monoclinic ordered WS1.5Te0.5 (C2/m), 2D form, 3 layers | HISS | mean electron mass: 0.50 m_e
monoclinic Bi2Sb2S3Te3 (P2/m) | PET-MAD-S 1.6+D3(BJ) (machine-learned potential) | bulk modulus: 30 GPa
tetragonal Cu2Pt9Ta (P4/mmm), Nb(Ta) defect, 1 in 4 | PET-OMAD-S (machine-learned potential) | substitution energy: 0.30 eV
orthorhombic Al3Ir2La (Cmcm) | PBEsol (remark: without LO-TO splitting) | top optical phonon: 468 cm-1
Sc11Ti2Cu13O26 (P1), far pair | PBEsol | net spin moment of the cell: 2 μB | largest spin moment on one atom: 0.586 μB
triclinic ordered ZnS0.125Se0.875 (P1), neutral V(Zn) defect (site 4 of 6), 32-atom cell, from the pure elements | HSE06 (remark: doubtful: it includes the strain energy of another functional's geometry) | defect formation energy: 4.38 eV
monoclinic Ga5Rh2Ba (C2/m) | r2SCAN | volume: 19.9 Å³/atom
monoclinic CuAg3Pd4 (C2/m), Au(Ag) defect (next to 4 Ag and 8 Pd), 1 in 12 | PBEsol | density of states within about 0.4 eV of the Fermi level: 0.656 states/eV per atom
tetragonal Co4Rh (101) surface (I4/mmm), 10.1 Å film | LDA | net moment: 1.39 μB/atom
Hf6Sb2As, (10-10) slab, about 13 Å thick (on the ordered crystal's own axes), with Zr for the outermost Hf | r2SCAN | density of states within about 0.2 eV of the Fermi level: 0.669 states/eV per atom
La2RhPtP2 (P-6m2), (11-20) surface, 8.3 Å film | LDA | work function: 3.93 eV
tetragonal UAsS (100) surface (P4/nmm), 3.8 Å film | PBEsol+SOC | surface energy: 1.12 J/m2